When a (310)-oriented surface of ScZr₄N₄ (I4/m, #87) is calculated with DFT-r2SCAN, the vacuum work function is 2.64 eV.
When a (202̄1)-oriented surface of YRu₃B₂ (P6/mmm, #191) is calculated with r2SCAN+rVV10, the vacuum work function is 4.01 eV.
We ran DFT-r2SCAN on a (011̄2)-oriented surface of corundum-type V₂O₃ and found that its vacuum work function is 3.88 eV. As measured, V2O3 (R-3c) has a work function of 4.9 eV (average for clean surface).
When a (0001)-oriented surface of Rh₃InBi₂ (P6̄c2, #188) is calculated with r2SCAN+rVV10, the vacuum work function is 4.24 eV.